According to HSE06, tetragonal NiKFr2F6 (space group I4/mmm, #139) (remark: doubtful) has a calculated maximum bandgap in the neighbourhood of the Fermi energy of 2.934 eV.
At the r²SCAN+SOC level, Ag replacing Mg in orthorhombic SnAu3La3Mg2 (space group Amm2, #38) (1 in 8) (remark: doubtful: it includes the strain energy of another functional's geometry) shows an energy of substitution of 0.47 eV.
At the r2SCAN level, tetragonal Rh14FeCr (space group P4/mmm, #123) (remark: doubtful) shows a lattice parameter a of 5.361 Å and a c-axis length of 7.582 Å.
At the PBEsol level, a neutral Nb antisite on the Ta site in cubic InNb6Ta (space group Pm-3, #200) (32-atom cell) shows a near-Fermi-level density of states (DOS, window half-width ≈ 0.4 eV) of 0.955 states/eV per atom.